{"formula": "H-passivated Ge(100)-2×1 surface made up of H–Ge–Ge–H dimers", "case": "gain peak (mostly the C-H stretch of CH3 bonded to N; the higher in wavenumber of 2 such) in the infrared difference spectrum (after less before, reacting groups only, field normal to the surface, 20 cm-1 line width) of the step Ge-H* + Hf(NEtMe)4 → Ge-NEtMe* + HfH(NEtMe)3, 1.3 nm² supercell", "xc": "r2SCAN+rVV10", "remark": "the product may have lower forms", "harmonic frequency [cm⁻¹]": 3030}
{"formula": "cobalt", "sg": "No. 225", "case": "pure shear stress on the (111) plane in the [11-2] direction", "xc": "PBEsol", "volumetric strain at a shear strain of 1.4% [%]": 0.0, "volumetric strain at a shear strain of 3.5% [%]": 0.1, "volumetric strain at a shear strain of 7% [%]": 0.2}
{"formula": "a-In-Nb-O (In:Nb = 5:1) containing an H_i defect", "case": "charge -1, H bonded to an O whose In neighbours lie at 2.10 and 2.16 Å, next O at 1.49 Å from the H", "xc": "r2SCAN", "remark": "a learned potential made the glass; this method's wavenumbers just missed their lab check", "O-H stretching mode frequency (harmonic) [cm⁻¹]": 2604, "R_O-H [Å]": 1.022, "Bader charge of the hydrogen atom [e]": 0.62}
{"formula": "polar orthorhombic (Pca21) ZrO2 with Sr on 3.12% of the cation sites and Nb on 6.25% of the cation sites", "case": "stress-free, one quasi-random Zr29Nb2SrO64 cell", "xc": "r2SCAN+rVV10", "effective coordination of O atoms": 3.3, "average bond length of O [Å]": 2.138}
{"formula": "α-quartz silicon dioxide", "case": "Ge_Si-C_Si pair, total magnetic moment 0 μB for q = 0 and 1 μB for q = -1", "xc": "HSE06", "remark": "one charge is never the lowest (negative U)", "(0/−1) defect level above the top of the valence band [eV]": 6.73, "(0/−1) defect level below the bottom of the conduction band [eV]": 1.09}
{"formula": "monolayer Ga2SeTe2 in the α-In2Se3 structure with atomic sequence Se–Ga–Te–Ga–Te from bottom to top", "case": "reversed form, fourfold metal above, in the cell of the polar form with fourfold metal below", "xc": "r2SCAN+rVV10", "remark": "not checked against measurements; the polar form is unstable", "Ga–Se bond length for Ga in 6-fold coordination [Å]": 2.59, "Ga–Te bond length for Ga in 6-fold coordination [Å]": 2.88, "smallest Ga-Te separation for Ga atoms having 4 neighbors [Å]": 2.54, "longest Ga–Te bond length (4-fold coordinated Ga) [Å]": 2.63}
{"formula": "cubic boron nitride", "case": "Mg_B-Mg_B pair, charge 0, spin 1, about C2v symmetry, nucleus: N with 2 B at 1.46 to 1.47 Å and 2 Mg at 1.86 Å, with the most spin", "xc": "HSE06", "remark": "probably depends on the cell's size", "¹⁴N A-tensor eigenvalue of smallest magnitude [MHz]": -4.67, "nitrogen-14 hyperfine interaction tensor eigenvalue with the middle absolute value [MHz]": -5.70, "largest-magnitude principal value of the ¹⁴N hyperfine tensor [MHz]": 37.6, "core spin-polarisation contribution to the ¹⁴N Fermi contact term [MHz]": -14.9}
{"formula": "F-covered Si(111) with one adatom bound to each topmost Si", "case": "etch step Cl2(g) → Cl (on a further Si) + Cl (on a further Si), with the surface's Si-Si and Si-Si parted, and Si-F formed (the first reaction of Cl2 near the Si-Si back bond of (*Si)SiF3; once the site has reacted with 2 F2), 1.15 nm² supercell", "xc": "transition-state theory on r2SCAN+rVV10", "remark": "this method missed its lab check on barriers; an adsorbed atom starts beneath the surface; another bond may react more easily", "base-10 logarithm of the reaction rate in s⁻¹ per unoccupied site, starting from the gaseous reactant at 1 Torr and 25 °C": -13.0, "base-10 logarithm of the reaction rate in s⁻¹ per unoccupied site, starting from the gaseous reactant at 1 Torr and 250 °C": -6.5, "base-10 logarithm of the reaction rate in s⁻¹ per unoccupied site, starting from the gaseous reactant at 1 Torr and 600 °C": -2.9, "base-10 logarithm of the first-order rate constant in s⁻¹ for reaction of the adsorbed reactant at 25 °C": -6.7, "base-10 logarithm of the first-order rate constant in s⁻¹ for reaction of the adsorbed reactant at 250 °C": 1.0}
{"formula": "N vacancy decorated with 2 H atoms in the interfacial region of Al2O3 on GaN(0001)", "case": "Al2O3/GaN interface 2, nitrogen-polar (000-1) orientation of the GaN, 0.9 Å into the GaN", "xc": "r2SCAN", "remark": "one site in one model; the same calculation in HSE06 missed its lab check", "defect transition level (+3/+1) above E_V of GaN [eV]": 1.66}
{"formula": "C2H5 on Ru(0001) with 1.3 cod nm⁻² preadsorbed", "case": "1.59 nm² cell, cod: 1,5-cyclooctadiene", "xc": "rev-vdW-DF2", "remark": "this method missed its lab check on clean surfaces", "E_f (vs. CH4(g), H2(g)) [eV]": 0.95}
{"formula": "tantalum metal", "sg": "No. 229", "case": "vacancy-mediated migration of iron, substituting for Ta, as a complex with a vacant Ta site", "xc": "optB86b-vdW on r2SCAN geometries", "remark": "not checked against measurements", "E_m (3D) [eV]": 1.56, "energy of the highest solute–vacancy exchange transition state above the lowest-energy solute–vacancy pair [eV]": 1.56, "impurity–vacancy binding energy (positive if attractive) [eV]": 0.37}
{"formula": "elementary step CH3OH* → CH3O* + H* on D0₂₃-type ZrAl3(110) with Al termination", "xc": "r2SCAN+rVV10//rev-vdW-DF2", "remark": "the same calculation in rev-vdW-DF2 missed its lab check", "activation barrier relative to the adsorbed reactant [eV]": 0.51, "transition-state energy referenced to the vapor-phase reactant [eV]": -0.36}
{"formula": "m-zirconium oxide", "case": "point defect Ag_Zr, μ_tot(q = +2) = 1 μB, μ_tot(q = +1) = 0 μB, q = +1 in a metastable atomic configuration", "xc": "HISS", "remark": "the same atoms are lower as another defect; such values missed their lab check", "energy released on relaxing charge state +2 from the equilibrium geometry of charge state +1 to its own [eV]": 1.25, "electron–phonon coupling strength (Huang–Rhys factor) in charge state +2, from the geometry of charge state +1": 31, "effective phonon energy ħΩ in charge state +2, along the +2/+1 configuration coordinate [meV]": 36, "energy released on relaxing charge state +1 from the equilibrium geometry of charge state +2 to its own [eV]": 1.33, "electron–phonon coupling strength (Huang–Rhys factor) in charge state +1, from the geometry of charge state +2": 30, "effective phonon energy ħΩ in charge state +1, along the +2/+1 configuration coordinate [meV]": 39}
{"formula": "β-Si3N4(10-10) surface terminated with 4.5 NH2 and 4.5 NH per nm²", "case": "band of the rock of NH2 bonded to Si (one mode per cell) at the reacting site after the step N-H* + SiMe3(NMe2) → N-SiMe3* + HNMe2, 1.3 nm² supercell", "xc": "r2SCAN+rVV10", "remark": "not checked against measurements; the product may have lower forms", "infrared intensity per cell for polarization perpendicular to the surface [km/mol]": 8.0}
{"formula": "5-atom Pd cluster on TiN(111) capped by 1 ML O occupying the N sites of the following layer", "case": "minimum-energy configuration found, non-reacted with the surface", "xc": "r2SCAN+rVV10", "remark": "this method missed its lab check; this method wrongly makes the bulk metal magnetic; an idealized termination", "E/atom above the bulk metal [eV]": 1.82}
{"formula": "RuCp2 adsorbed on fluorinated rutile GeO2(110), with 5.6 terminal F and 5.6 bridging F per nm²", "case": "associative (non-dissociative) adsorption at 0.93 nm⁻²", "xc": "r2SCAN+rVV10", "remark": "the gap nearly closes, so it's sensitive to the cell and method", "nonlocal dispersion contribution to the adsorption energy [eV]": -0.45}